Within r2SCAN, Cu2HfSe3 [P21/m] is found to have a threshold energy for strong absorption (10 per micrometer) of 1.876 eV, a 589 nm reflectivity of 38.30 %, a refractive index at a wavelength of 589 nm of 3.993, an optical extinction coefficient at a wavelength of 589 nm of 0.977, a refractive index at a wavelength of 193 nm of 2.114 and an optical extinction coefficient at a wavelength of 193 nm of 1.617.
An isolated sheet of ScSbSe2Te was studied in HSE06 (remark: doubtful), where its ionization potential (IP) equals 5.12 eV.
Within TM, BaIrRh2In4 [R-3m] is found to have an average DOS within approximately ±0.2 eV of the Fermi level of 0.530 states/eV per atom.
Within r2SCAN, SnGeSi6 [Amm2] is found to have a length of lattice vector a of 3.964 Å, a b lattice parameter of 7.936 Å and a unit cell dimension c of 11.23 Å.
The (010) surface of Ta3O7F [Cmmm] (10.7 Å film) was studied in PBEsol, where its EA equals 3.27 eV.
Within PBEsol, a neutral Ti-on-Zr antisite defect in Zr2TiNi4Sb4 [I-42m] (33-atom host supercell) is found to have a calculated largest spacing between adjacent energy levels near the Fermi level of 0.517 eV and a calculated energy separation between the highest filled and lowest empty states of 0.517 eV.
BaCaPb [P4/nmm] was studied in evGW0@r²SCAN, where its calculated band gap equals 0.73 eV.
Within PBEsol, MnFe [P-6m2] is found to have a mean atomic volume of 10.0 Å3/atom.
Mg2CeSi2 [P4/mmm] was studied in PBEsol+U+SOC, where its average DOS within approximately ±0.4 eV of the Fermi level equals 1.634 states/eV per atom, its largest atomic spin magnetic moment equals 0.402 μ_B and its magnitude of the largest atomic orbital magnetic moment equals 0.411 μ_B.
A Hf-for-Mo substitution in A15 Mo3Sn (1 in every 24 substituted) was studied in SOGGA, where its average DOS within approximately ±0.4 eV of the Fermi level equals 0.551 states/eV per atom.
Within r2SCAN, a C-for-N substitution (next to 2 Fe) in Ca2FeN2 [C2/m] (1 in every 12 substituted) (remark: not the ground state) is found to have a length of lattice vector a of 10.83 Å, a b lattice parameter of 4.960 Å, a unit cell dimension c of 6.718 Å, a mean dopant–neighbour distance over the 2 closest atoms of 1.864 Å and a lattice volume change on a per-atom basis of 1.314 %.
the La2NiPtO6(010) surface [P21/c] (film 8.5 angstroms in thickness) was studied in r²SCAN+rVV10, where its vacuum work function equals 5.28 eV.